DFT results

layered hexagonal Al0.75Sc0.25N doped with 25 cat% Ga, held flat, unstressed, disorder represented by a single Al24Sc12Ga12N48 quasirandom cell
functional: DFT (PBEsol)
remark: not checked against measurements
ΔE vs. wurtzite (B4): 152.7 meV per formula unit

layered h-Zn0.67Mg0.33O (constrained flat) with 4.17 cat.% Na and charge-compensating oxygen vacancies (2.08% of O sites), unstressed, disorder represented by a single Zn30Mg16Na2O47 quasirandom cell
functional: r2SCAN+rVV10
remark: not checked against measurements
ΔE vs. wurtzite (B4): 24.4 meV per formula unit

halite-type ZnO with calcium replacing 8.33% of the host cations, unstressed, disorder represented by a single Zn44Ca4O48 quasirandom cell
functional: r2SCAN+rVV10
remark: this method missed its lab check
ΔE vs. wurtzite (B4): 110.5 meV per formula unit

rocksalt-phase AlN, O on 6.25% of anion sites, compensating cation vacancies on 2.08% of cation sites, Al47N45O3 supercell, zero stress
functional: r2SCAN+rVV10
remark: this method missed its lab check
ΔE vs. wurtzite (B4): 289.2 meV per formula unit

planar-constrained layered hexagonal phase of AlN with scandium occupying entire c-axis columns at a cation fraction of 33.3%, Al32Sc16N48 supercell, zero stress
functional: DFT (LDA)
remark: not checked against measurements
ΔE vs. wurtzite (B4): 62.2 meV per formula unit

zinc-blende Al0.83Sc0.17N with charge-compensating vacancies on 2.08% of the cation sublattice and 2.08% of the N sublattice, unstressed, disorder represented by a single Al39Sc8N47 quasirandom cell
functional: DFT (LDA)
remark: not checked against measurements
ΔE vs. wurtzite (B4): 87.0 meV per formula unit

layered hexagonal (held flat) Al0.75Sc0.25N with Ca on 2.08% of the cation sites and Zr on 2.08% of the cation sites, stress-free, one quasi-random Al34Sc12ZrCaN48 cell
functional: DFT (r2SCAN)
remark: not checked against measurements
ΔE vs. wurtzite (B4): 124.3 meV per formula unit

layered hexagonal (held flat) AlN with Nd on 33.3% of the cation sites, stress-free, one quasi-random Al32Nd16N48 cell
functional: HSE06 on r2SCAN+rVV10 geometries
remark: not checked against measurements
ΔE vs. wurtzite (B4): 273.9 meV per formula unit

halite-type AlN with indium replacing 25% of the host cations, unstressed, disorder represented by a single Al36In12N48 quasirandom cell
functional: HSE06 on r2SCAN+rVV10 geometries
remark: the same calculation in r2SCAN+rVV10 missed its lab check
ΔE vs. wurtzite (B4): 534.6 meV per formula unit

layered hexagonal AlN doped with 2.08 cat% B, held flat, unstressed, disorder represented by a single Al47BN48 quasirandom cell
functional: HSE06 on r2SCAN+rVV10 geometries
remark: not checked against measurements
ΔE vs. wurtzite (B4): 235.7 meV per formula unit

layered hexagonal Al0.67Sc0.33N doped with 8.33 cat% In, held flat, unstressed, disorder represented by a single Al28Sc16In4N48 quasirandom cell
functional: DFT (r2SCAN)
remark: not checked against measurements
ΔE vs. wurtzite (B4): 108.9 meV per formula unit

layered hexagonal AlN doped with 45.8 cat% Sc, held flat, unstressed, disorder represented by a single Al26Sc22N48 quasirandom cell
functional: r2SCAN+rVV10
remark: not checked against measurements
ΔE vs. wurtzite (B4): 22.2 meV per formula unit

halite-type ZnO with magnesium replacing 75% of the host cations, unstressed, disorder represented by a single Mg36Zn12O48 quasirandom cell
functional: HSE06 on r2SCAN+rVV10 geometries
remark: the same calculation in r2SCAN+rVV10 missed its lab check
ΔE vs. wurtzite (B4): -74.5 meV per formula unit

titanium-doped rocksalt Zn0.67Mg0.33O, dopant site fraction 2.08%, compensating cation-vacancy site fraction 2.08%, unstressed, disorder represented by a single Zn30Mg16TiO48 quasirandom cell
functional: DFT (LDA)
remark: the same calculation in r2SCAN+rVV10 missed its lab check
ΔE vs. wurtzite (B4): 11.9 meV per formula unit

halite-type AlN with scandium replacing 37.5% of the host cations, unstressed, disorder represented by a single Al30Sc18N48 quasirandom cell
functional: DFT (LDA)
remark: the same calculation in r2SCAN+rVV10 missed its lab check
ΔE vs. wurtzite (B4): -21.5 meV per formula unit

halite-type AlN with scandium replacing 25% of the host cations, unstressed, disorder represented by a single Al36Sc12N48 quasirandom cell
functional: DFT (PBEsol)
remark: the same calculation in r2SCAN+rVV10 missed its lab check
ΔE vs. wurtzite (B4): 45.7 meV per formula unit

ZB GaN containing 25% antimony (cation basis), unstressed, disorder represented by a single Ga36Sb12N48 quasirandom cell
functional: DFT (PBEsol)
remark: not checked against measurements
ΔE vs. wurtzite (B4): 31.8 meV per formula unit

layered hexagonal (held flat) AlN with Gd on 25% of the cation sites, stress-free, one quasi-random Al36Gd12N48 cell
functional: DFT (r2SCAN)
remark: not checked against measurements
ΔE vs. wurtzite (B4): 281.0 meV per formula unit

halite-type AlN with dysprosium replacing 4.17% of the host cations, unstressed, disorder represented by a single Al46Dy2N48 quasirandom cell
functional: DFT (LDA)
remark: the same calculation in r2SCAN+rVV10 missed its lab check
ΔE vs. wurtzite (B4): 232.0 meV per formula unit

layered hexagonal (held flat) GaN with Y on 33.3% of the cation sites, stress-free, one quasi-random Ga32Y16N48 cell
functional: DFT (r2SCAN)
remark: not checked against measurements
ΔE vs. wurtzite (B4): 256.4 meV per formula unit

zinc-blende phase of Al0.67Sc0.33N in which magnesium substitutes for 2.08% of the cations and oxygen for 2.08% of the anions, unstressed, disorder represented by a single Al31Sc16MgN47O quasirandom cell
functional: r2SCAN+rVV10
remark: not checked against measurements
ΔE vs. wurtzite (B4): 108.0 meV per formula unit

ZB AlN containing 25% boron (cation basis), unstressed, disorder represented by a single Al36B12N48 quasirandom cell
functional: DFT (r2SCAN)
remark: not checked against measurements
ΔE vs. wurtzite (B4): 44.6 meV per formula unit

rock salt Al0.67Sc0.33N with Hf on 12.5% of the cation sites and compensating vacancies on 4.17% of the cation sites, stress-free, one quasi-random Al24Sc16Hf6N48 cell
functional: DFT (LDA)
remark: the same calculation in r2SCAN+rVV10 missed its lab check
ΔE vs. wurtzite (B4): -57.2 meV per formula unit

layered hexagonal (held flat) Al0.67Sc0.33N with Gd on 2.08% of the cation sites, stress-free, one quasi-random Al31Sc16GdN48 cell
functional: DFT (LDA)
remark: not checked against measurements
ΔE vs. wurtzite (B4): 39.7 meV per formula unit